Simulation summary

Compound	Symmetry	Functional	Crystallographic density D_x [g/cm³]	E_hull (compound itself excluded from the hull) [meV atom⁻¹]	Cohesion energy [eV atom⁻¹]	experiment
Li2SnSe3	Cc, #9	r2SCAN+rVV10	4.05	-7	3.42	Li2SnSe3 (monoclinic): density 4.078 g/cm³ (single crystal, calculated from X-ray cell)